{"formula": "Sr4Sn2TeSe5", "sg": "C2/m", "xc": "HSE06", "average volume per atom [Å³/atom]": 31.1}
{"formula": "tetragonal Na2S4SiZn", "sg": "I-4, #82", "xc": "LDA", "average volume per atom [Å³/atom]": 20.9}
{"formula": "tetragonal AsB2N", "sg": "P-4m2, #115", "case": "under an applied pressure of 7.5 GPa", "xc": "PBEsol", "average volume per atom [Å³/atom]": 9.1}
{"formula": "cubic CdH6IrNa", "sg": "F-43m, #216", "case": "under an applied pressure of 5 GPa", "xc": "HSE06", "average volume per atom [Å³/atom]": 8.7}